| Crystal | Case | Theory | Remark | Result |
|---|---|---|---|---|
| amorphous SiO2 with 4.1 OH/nm² | trimethylgallium adsorbed on a full inhibitor layer of (dimethylamino)trimethylsilane (bound by SiMe3(NMe2) + H* → SiC3H9* + C2H7N; 2.8 per nm²), less one molecule per cell,, in-plane cell area 1.45 nm², pressure of the gas 10 Pa | transition-state theory on optB88-vdW//r²SCAN+rVV10 | not checked against measurements; one patch of a glass that a learned potential made; the slab has a lower form; with estimated vibrations | common logarithm of the fraction of sites occupied by the intact molecule at equilibrium at 250 °C, disregarding reactions -8.4 |
| clean TiN(100) | reaction Ru(EtCp)(NC4H4) → C11H12NRu* + H* (by C-H scission, with the H going to the surface's N; Ru(EtCp)(NC4H4) = (ethylcyclopentadienyl)(pyrrolyl)ruthenium), 1.16 nm² of surface per supercell | RPBE//r²SCAN+rVV10 | r2SCAN+rVV10 missed its lab check on barriers; a lower, reacted state exists; crowded by its periodic images | energy barrier with respect to the adsorbed state 1.40 eV |